Calculated properties

* TaRuRhGa (100) (I-4m2), slab thickness = 10.3 Å: TM (remark: doubtful: it includes the strain energy of another functional's geometry) surface energy 2.90 J/m2
* TaNb₂Mo₅ (100) (I4/mmm), slab thickness = 6.7 Å: r2SCAN+SOC surface energy 2.99 J/m2
* K2AgVS4 (Fddd), (010) surface, 12.8 Å film: DFT (PBEsol) surface energy 0.24 J/m2
* LaCr₂P₂ (101) (I4/mmm), slab thickness = 7.1 Å: DFT (PBEsol) surface energy 1.67 J/m2
* Rh₂NiIn₃ (10-10) (P-3m1), slab thickness = 7.8 Å: DFT (PBEsol) surface energy 1.36 J/m2
* Au₂Ga₂Sn (0001) (P6₃/mmc), slab thickness = 19.1 Å: PET-MAD-S 1.6 (machine-learned potential) surface energy 0.76 J/m2
* Ag₂HgSnS₃Te (010) (Cm), slab thickness = 16.3 Å: r2SCAN meta-GGA surface energy 0.27 J/m2
* Zr₃Mn₂Zn (101) (P4/mmm), slab thickness = 9.1 Å: DFT (PBEsol) surface energy 2.04 J/m2
* Ba₂Sr₂Zn (101) (I4/mmm), slab thickness = 12.1 Å: r2SCAN meta-GGA surface energy 0.50 J/m2
* Sr₂PtI (100) (P2₁/m), slab thickness = 12.3 Å: MACE-MPA-0 (machine-learned potential) surface energy 0.23 J/m2
* AuCu₅Sn₆ (11-20) (P-31m), slab thickness = 7.2 Å: r2SCAN meta-GGA surface energy 0.85 J/m2
* K₂CuVSe₄ (100) (Fddd), slab thickness = 4.2 Å: r2SCAN+rVV10 (remark: doubtful: it includes the strain energy of another functional's geometry) surface energy 0.84 J/m2